When tetragonal WRu$_2$Co in #123 (lattice fixed to that of TaRu$_2$Co) is calculated with PBE, the magnetization M is 0.05 μ_B/atom. When hexagonal InScO$_3$ in #194 is calculated with GW (G₀W₀@PBE), the calculated energy band gap is 3.32 eV. We ran PBEsol on Hf2Ti2C3N in R-3m (-1% biaxial strain in the (0001) plane) and found that its unit-cell edge length a is 3.116 Å, its lattice parameter c is 30.66 Å, its ρ is 9.713 g/cc, its nearest-neighbor distance averaged over all atoms is 2.194 Å, its shortest Hf–neighbor distance in the first coordination shell is 2.203 Å and its longest Hf–neighbour distance in the first coordination sphere is 2.269 Å. When rhombohedral Sn$_2$GeSi in #160 (pressurized to 1.5 GPa) is calculated with GFN1-xTB (tight binding), the volume per atom is 27.3 Å³/atom.